Simulation summary

According to r²SCAN with HSE06 band edges, Ta replacing Zn in ordered Mg₀.₅Zn₀.₅O (Pmc2₁, No. 26) (ordered phase of the alloy, optimal growth conditions for incorporation, chemical potentials of -3.13 eV (Ta) and 0 eV (Zn) relative to their elemental references) (remark: the host itself is unstable; the chemical potentials are unsure; not checked against measurements) has a formation energy with Fermi level at valence band top (charge +1) of 0.49 eV.
According to DFT (LDA), anatase TiO₂:P,Li (3 P and 1 Li at Ti sites, 16-formula-unit cell) (most stable of the configurations tested, unstressed P1 structure, axes as in ideal anatase with a ≤ b, single-domain constant-strain values at 0 K) (remark: the same calculation in r2SCAN+rVV10 missed its lab check) has a mean static permittivity of 25.9, a static permittivity along a of 28.5, a static permittivity along b of 30.5 and a static permittivity along c of 18.7.
At the DFT-HSE06 level, the complex formed by Zr replacing Si and Zr replacing Si in quartz (silica) (P3₂21, No. 154) (charge -1, spin 1/2, about C1 symmetry, nucleus: O with 1 Si at 1.58 Å and 1 Zr at 1.97 Å, 3.69 Å from the atom with the most spin) (remark: a lower, rearranged state exists) shows a principal ¹⁷O hyperfine value (smallest in size) of -15.5 MHz, a principal ¹⁷O hyperfine value (middle in size) of -16.6 MHz, a principal ¹⁷O hyperfine value (largest in size) of -26.2 MHz and a core-polarization part of the isotropic ¹⁷O hyperfine coupling of 1.97 MHz.
At the rev-vdW-DF2 level, solid C15H30N3O6Sb (SMILES CCN(CC)C(=O)[O][Sb]([O]C(=O)N(CC)CC)[O]C(=O)N(CC)CC) (molecular crystal, space group R-3, 2 formula units per primitive cell) (remark: this method missed its lab check on differences between like compounds; melting and decomposition are ignored; this functional's sublimation energies depend on the pseudopotentials) shows a log10 of the vapor pressure in Pa (25 °C) of -9.0, a log10 of the vapor pressure in Pa (150 °C) of 0.2, a log10 of the vapor pressure in Pa (200 °C) of 2.4, a log10 of the vapor pressure in Pa (250 °C) of 4.3 and a sublimation temperature at a vapor pressure of 1 Torr of 465 K.
At the HSE06-D3(BJ)//r²SCAN+rVV10 level, the reaction TiCl4 → TiCl3* + Cl* (dissociative adsorption) on bare Cu2O(111) (1.24 nm² supercell) shows a theoretical gap of the thin slab with its surface states (before the step) of 2.05 eV, a highest occupied level of the slab (before the step, relative to vacuum) of -5.84 eV and a lowest unoccupied level of the slab (before the step, relative to vacuum) of -3.79 eV.
According to ωB97M-V/C-PCM//B3LYP-D4, In-O bond cleavage of the In(OH)₂(H₂O)-OSn(OH)₃ cluster for an oxide of In, Ga, Zn or Sn such as IGZO or ITO, by H₃PO₄ in aqueous solution (explicit solvation by 3 further H2O, 1 mol dm⁻³ etchant, mechanism in which the metal first coordinates the new ligand) (remark: this method missed its lab check; the metal has fewer neighbors than in many solids, so may react far more easily than its film; the metal may hold too few waters; ωB97M-V's barriers on metals are below measured ones; forms with a further bridge, which can be much lower, were left out) has a Gibbs energy barrier at 25 °C (largest rise from the reactants or any minimum reached first) of 27.0 kJ/mol and a log10 of the Eyring rate per bond in s⁻¹ (25 °C, 1 mol/L of etchant) of 8.1.
At the r²SCAN ΔSCF on r²SCAN+rVV10 geometries level, an N atom (in C6H18N3Ti; bonded to 2 C and Ti; one of 3 alike) of the adsorbed product of the step O-H* + Ti(NMe2)4 → O-Ti(NMe2)3* + HNMe2 on 4H-SiC(0001), with one OH on each top Si atom (coverage 1.02 per nm²) (remark: not checked against measurements; an idealized termination; the product may have lower forms) shows a core-level N 1s binding-energy shift (relative to N bonded to 2 C and Ti in gaseous Ti(NMe2)4) of -0.04 eV, an initial-state part of the N 1s shift (relative to N bonded to 2 C and Ti in gaseous Ti(NMe2)4) of 0.98 eV and a final-state (screening) part of the N 1s shift (relative to N bonded to 2 C and Ti in gaseous Ti(NMe2)4) of -1.02 eV.
At the rev-vdW-DF2 level, interstitial nitrogen just below the Al/Ni-terminated (110) surface of NiAl (weakest-bound N at 10.0 atoms/nm² (7/cell), most stable subsurface site at depth ≤ 2.15 Å, others still adsorbed) (remark: the layer reconstructs the surface, and other reconstructions may be lower) shows a vibrational frequency of N in the fixed host (lowest of three modes) of 431 cm⁻¹, a vibrational frequency of N in the fixed host (middle of three modes) of 533 cm⁻¹ and a vibrational frequency of N in the fixed host (highest of three modes) of 585 cm⁻¹.
According to DFT-HSE06, interstitial H near the interface of nitrided SiO2 on Si0.75Ge0.25(110) strained to Si (0.5 Å into the amorphous SiO2 from interface 1, bonded to 1 N at charge +1, bonded to 1 Si at charge -1) (remark: one site in one model; a metastable level; the H stays a proton, with its electrons on the stack's own atoms; this method missed its lab check; includes rebonding) has a vertical level above valence band of Si0.75Ge0.25 (charge -1 to 0) of 0.19 eV, a relaxation energy after the vertical transition (charge -1 to 0) of 0.48 eV and a mass-weighted displacement ΔQ between the charge states (0/-1) of 7.2 amu^½ Å.
At the DFT-PBEsol level, a lone Zn adatom at a step of Nb(110) whose edge runs along a close-packed row (remark: the same calculation in r2SCAN+rVV10 missed its lab check on metal adatoms) shows an adsorption energy at the step's foot, from the free atom (negative if bound) of -2.232 eV.
According to DFT-r2SCAN, the oxygen-vacancy–hydrogen complex near the interface of m-HfO₂(001) grown on a-SiO₂ (1.5 Å from interface 1 in m-HfO₂) (remark: one site in one model; the defect moves or rebonds away from this site; the passivant doesn't stay bonded at the defect; its depth differs with its charge; not checked against measurements) has a binding energy (positive if bound) relative to a free H atom (charge +2 before and after) of 1.18 eV, a binding energy (positive if bound) relative to a free H atom (Fermi level at the VBM of monoclinic HfO2) of 4.28 eV and a binding energy (positive if bound) relative to a free H atom (Fermi level at mid-gap of monoclinic HfO2) of 1.99 eV.
According to PBEsol with a finer k-mesh on r²SCAN+rVV10 geometries, a polar Pca2_1 Hf₀.₅Zr₀.₅O₂(001) slab between the (110) faces of two tungsten electrodes shorted together (8 cation planes thick, ordered alloy, bcc W strained to fit the film, abrupt single-domain model, polarization counted from cubic fluorite, with Zr in place of all the outermost cations at its top interface, polarized away from the top interface) (remark: the same calculation in HSE06 missed its lab check) has an electron barrier (interface that the polarization points away from) of 1.37 eV, an electron barrier (interface that the polarization points toward) of 1.77 eV, a hole barrier (interface that the polarization points away from) of 2.68 eV and a hole barrier (interface that the polarization points toward) of 2.28 eV.
According to harmonic transition-state theory on rev-vdW-DF2, the carbon-depositing step CNH* → NH* + C* on mixed silicon/titanium-terminated Ti₅Si₃(0001) (remark: this method missed its lab check on barriers; the program warned about an electronic state; an adsorbed atom has sunk below the surface; no saddle was found on the path) has a log10 of the backward rate constant in s⁻¹ (300 °C, per site at unit coverages) of -16.1.
At the DFT-r2SCAN level, an O atom (bonded to 3 In; 3.96 Å from the defect) at interstitial H (charge -1; as H on metal; nearest metals Zn at 1.7 Å, In at 2.0 Å, Zn at 2.8 Å, In at 3.3 Å and Zn at 3.4 Å) in amorphous InGaZnO_x (In/Ga/Zn molar ratio 1/1/4) (remark: such values missed their lab check; a learned potential made the glass; usually not the lowest form at this charge) shows a quadrupole coupling C_Q of ¹⁷O of 3.82 MHz and a field-gradient asymmetry η of 0.49.
At the CCSD(T)//ωB97X-D3(BJ) level, the gas-phase ion-pair formation e⁻ + 1,2,4,5-C6H2F4 → C6H2F3⁺ (SMILES Fc1[c]cc(F)c(F)c1) + F⁻ + e⁻ (parent molecule: 1,2,4,5-tetrafluorobenzene) (remark: not checked against measurements) shows a thermochemical threshold energy at 0 K of 11.32 eV.
According to r²SCAN+rVV10, the reaction 1/2 I2(g) → I(surface) on I/Si(111), coverage 11.7 I nm⁻², adsorbed on the clean 2×2 adatom/rest-atom reconstruction (1.53 nm² surface cell) (remark: this method missed its lab check on metals; a rebuilt layer, which a real surface needn't reach) has a mean reaction energy (from zero up to this coverage) of -1.16 eV and a mean reaction energy (from 10.4 per nm² up to this coverage) of -0.14 eV.